Simulation summary

When Li5Mg7 (C2/m) is calculated with r2SCAN meta-GGA, the ratio of absorption cross-section to particle volume for a small sphere suspended in water at wavelengths of 400 to 700 nm is 10 μm²/μm³ and the ratio of absorption cross-section to particle volume for a small sphere suspended in water at wavelengths of 700 to 1350 nm is 5.2 μm²/μm³.

When Cu2Au2Zn7 (C2/m) is calculated with r2SCAN meta-GGA, the ratio of absorption cross-section to particle volume for a small sphere suspended in water at wavelengths of 400 to 700 nm is 12 μm²/μm³ and the ratio of absorption cross-section to particle volume for a small sphere suspended in water at wavelengths of 700 to 1350 nm is 3.6 μm²/μm³.

When KTlFeCl$_5$ (C2/c, #15) is calculated with r2SCAN+U+rVV10 shifted to the HSE06 gap, the calculated absorption onset relative to the band gap is 0.02 eV, the direct absorption edge (α = 10 μm⁻¹) is 2.94 eV, the α at 589 nm (direct transitions only) is 0.00 per μm and the maximum theoretical PV efficiency for a 0.5-micrometer-thick absorber (direct absorption only) is 7.7 %.

When C$_{12}$H$_8$BrF$_3$N$_2$O$_3$ (P$\bar{1}$, #2) is calculated with r2SCAN+rVV10, the average volume per atom is 10.3 A^3/atom.

We ran r2SCAN meta-GGA on recoil-free γ-ray resonance absorption by iridium-193 in Sr$_4$Ir$_2$Ga$_3$ (C2/m, #12) and found that its Ir isomer shift relative to Ir metal is 0.62 mm/s.

When CaBiGaB$_2$O$_7$ (Cmm2, #35) is calculated with r2SCAN shifted to the HSE06 gap+SOC, the refractive index along the a axis at 589 nm is 2.08, the refractive index n along [010] at λ = 589 nm is 2.00 and the real part of the refractive index for E ∥ c at 589 nm is 2.05.

We ran r2SCAN meta-GGA on NdCo2Al8 (Pbam) and found that its bulk modulus K is 112 GPa.

We ran r2SCAN+SOC on C$_{21}$H$_{17}$N (P$\bar{1}$, #2) and found that its r2SCAN band gap with spin-orbit coupling is 2.05 eV.

When Rh2Al (Pnma) is calculated with r2SCAN meta-GGA, the reflectance at 450 nm is 61 %, the reflectance at 550 nm is 68 %, the reflectance at 633 nm is 65 % and the reflectance at 650 nm is 66 %.

We ran r2SCAN meta-GGA on In2GaSn2 (C2/m) and found that its average volume per atom is 25.2 A^3/atom.

When Y2AgAl (P4/mmm) is calculated with r2SCAN meta-GGA, the reflectance at 450 nm is 47 %, the reflectance at 550 nm is 58 %, the reflectance at 633 nm is 59 % and the reflectance at 650 nm is 59 %.

We ran r2SCAN meta-GGA on TaRu$_3$ (Pnma, #62) and found that its Fermi-level density of states is 0.70 per eV per atom.